Calculated properties

Calculations on Cd4SSe3 (space group P-43m) with Stillinger-Weber (force field) yield a V/N of 26.9 A^3/atom.
With PET-OMat-S (machine-learned potential), we obtain for Ba5Bi3 (space group P63/mcm) (-1% uniaxial strain along [1-100]) an E_strained − E_unstrained of 0.657 meV atom⁻¹ and a uniaxial tensile stress (negative in compression) of -0.436 GPa.